Calculated properties

compound & symmetry & case & method & net spin moment [μ_B/atom] \\
\hline
PtNi7 & P-6m2 & -2.4% biaxial strain in the (0001) plane & DFT-r2SCAN & 0.65 \\
VNi2Te6 & C2/m & - & r2SCAN+rVV10 & 0.21 \\